Calculations on the LaRbSe₂(112̄0) surface (#166) (13.2 Å film) with HSEsol yield an ionization potential of 4.84 eV.